First-principles data

Q: What does r2SCAN+rVV10 give for an unsupported (101) nanosheet comprising 6 cationic layers of t-ZrO2 (P42/nmc) (Miller indices based on a 3.6 × 3.6 × 5.2 Å unit cell, unpassivated, 2 Dy_Zr + 1 V_O per 45 Å² cell, Dy in the surface cation layer) (remark: not checked against measurements)?
A: The mean change on doping in the bond vectors of cation layer 1 (counted from the face near the dopants) is 0.48 Å, the mean change on doping in the bond vectors of cation layer 2 (counted from the face near the dopants) is 0.24 Å, the mean change on doping in the bond vectors of cation layer 3 (counted from the face near the dopants) is 0.07 Å, the mean change on doping in the bond vectors of cation layer 4 (counted from the face near the dopants) is 0.02 Å, the mean change on doping in the bond vectors of cation layer 5 (counted from the face near the dopants) is 0.02 Å and the mean change on doping in the bond vectors of cation layer 6 (counted from the face near the dopants) is 0.05 Å.